* NiSi2 (Fm-3m), C trapped at a vacancy of Ni, C next to 4 Si, including the vacancy's formation, C taken from CH4 with release of H2, removed Ni referred to the pure element: DFT-r2SCAN (remark: not checked against measurements) solution energy E_sol excluding zero-point energy 5.74 eV, E_sol (with ZPE) 5.18 eV
* zinc-blende Si0.5Ge0.5, Mn_{Si} center, an ordered alloy, charge -2, spin 5/2, about Td symmetry, nucleus: Si with 4 Ge at 2.39 to 2.40 Å, 7.88 Å from the atom with the most spin, mean of 12 alike: DD-PBE0 on HSE06 geometries N↑ − N↓ in the atom's Voronoi cell 0.005 electrons
* Nb2N (P-31m), Ti migration by the interstitial mechanism: DFT-r2SCAN q_Bader(Ti) at the transition state 0.57 e, local magnetic moment on Ti in the transition state 0 μB, relaxation volume at the saddle point 17.1 Å^3, closest Ti-N contact in the saddle-point configuration 2.12 Å, closest Ti-Nb contact in the saddle-point configuration 2.19 Å
* amorphous In-Zn-O with In:Zn = 1:2, Zn atom (with a share of the trapped electrons; neighbours O at 1.96, 1.99 and 2.08 Å; nearest metal Zn at 2.44 Å; 1.65 Å from the defect) at an O vacancy (charge 0; the missing O was bonded to 3 Zn; nearest metals Zn at 1.5 Å, Zn at 1.7 Å, Zn at 1.7 Å, Zn at 2.9 Å and Zn at 3.2 Å): DFT-r2SCAN (remark: such values missed their lab check; a learned potential made the glass) nuclear quadrupole coupling constant C_Q of ⁶⁷Zn 16.5 MHz, EFG tensor asymmetry 0.82
* amorphous Ga-Zn-O with Ga:Zn = 1:1, O atom (bonded to 1 Ga and 2 Zn; 3.03 Å from the defect) at an O vacancy (charge +2; the missing O was bonded to 2 Ga and 1 Zn; nearest metals Ga at 2.0 Å, Ga at 2.1 Å, Zn at 2.5 Å, Ga at 3.3 Å and Ga at 3.4 Å): DFT-r2SCAN (remark: not checked against measurements; a learned potential made the glass; without the cell's charged background, about 0.2 eV higher per unit of positive charge; with the core hole its sign may differ) initial-state O 1s binding energy relative to the average for oxygen in the defect-free film -0.44 eV, O 1s binding energy shift in the initial-state approximation, relative to the same atom without the defect 0.12 eV
* gas-phase dissociative ionization e⁻ + GeH3(hmds) → GeH2(hmds) + H⁺ + 2 e⁻, hmds: bis(trimethylsilyl)amido: ωB97M-V//ωB97X-D3(BJ) (remark: not checked against measurements) thermochemical reaction threshold ΔE(0 K) 16.89 eV
* (001)-oriented Si with an otherwise H-saturated 2×1 surface reconstruction, reaction GeH3SiH3(g) → GeH3* + SiH3* (dissociative adsorption) at the two atoms of one dimer (bare Si and bare Si), in-plane supercell area of 2.36 nm²: r2SCAN+rVV10 (remark: this method missed its lab check on barriers; a lower path may exist) E_act (adsorbed reactants → TS) 0.87 eV, barrier height measured from the separated reactants 0.33 eV, activation barrier for the reverse reaction 3.04 eV, overall barrier height, max(E_j − E_i) over all states i and later states j 0.87 eV
* amorphous mixed oxide of indium, gallium and zinc in the atomic proportions 1:1:4, O atom (bonded to 1 In and 3 Zn; 2.73 Å from the defect) at interstitial H (charge -1; as H on metal; nearest metals Zn at 1.6 Å, Zn at 1.8 Å, Zn at 2.7 Å, Zn at 3.0 Å and Ga at 3.1 Å): LAK on r2SCAN geometries (remark: such values missed their lab check; a learned potential made the glass; usually not the lowest form at this charge) C_Q(¹⁷O) 2.52 MHz
* wurtzite Al0.67Sc0.33N(0001) capacitor with short-circuited Pt(111) electrodes, 8 cation planes thick, ordered alloy with zigzag chains of the rarer cation, fcc Pt strained to fit the film, single domain, with 1/3 F added for each outermost cation at its top interface: r2SCAN+rVV10 (remark: not checked against measurements; an interface reacted) change in mean electron barrier of both interfaces on polarization reversal (P_up − P_down) -0.79 eV, energy of the up-polarized state relative to the down-polarized state -0.17 J/m^2, top-electrode voltage that equalises the energies of the two polarisation states (to first order) 0.08 V
* TiN (Fm-3m), (100) cleavage with Ru replacing Ti atoms at the fracture plane, areal density of Ru 2.79 per nm² (1 every 4 planar primitive cells), neutral cell, future cleavage plane between layers 2.12 Å apart with Ti and N outermost on each face, Ru sheet in the bulk before fracture: DFT-r2SCAN Bader charge on Ru 0.99 e, shortest ruthenium-nitrogen distance 2.153 Å, out-of-plane expansion at the sheet 0.03 Å
* amorphous In-Ga-Zn oxide (In:Ga:Zn = 4:1:1), O atom (bonded to 3 In; 3.13 Å from the defect) at interstitial H (charge -1; as H on metal; nearest metals Zn at 1.7 Å, In at 1.9 Å, In at 3.1 Å, Zn at 3.2 Å and In at 3.2 Å): DFT-r2SCAN (remark: such values missed their lab check; a learned potential made the glass; usually not the lowest form at this charge) C_Q(¹⁷O) 5.52 MHz, EFG tensor asymmetry 0.15
* hydroxylated rutile SnO2(110) (4.7 terminal OH nm⁻², 4.7 bridging OH nm⁻²), reaction O-In(NMe2)2* + H2O → O-In(NMe2)(OH)* + HNMe2 (co-reactant's ligand exchange; following O-H* + In(NMe2)3 → O-In(NMe2)2* + HNMe2; the grafted In is bonded to one O and one OH of the surface), A = 1.29 nm² per surface cell: RPBE//r2SCAN+rVV10 (remark: not checked against measurements; sensitive to the slab's thickness; the starting fragment isn't quite the equation's) E_ads of the unreacted molecule (negative = bound) -0.36 eV, reaction energy from separated reactants to separated products -0.57 eV, energy of the separated products relative to the separated reactants, at the best site found -0.52 eV, energy of the adsorbed products relative to the separated reactants, before desorption -0.63 eV, energy of desorption of the gaseous product 0.07 eV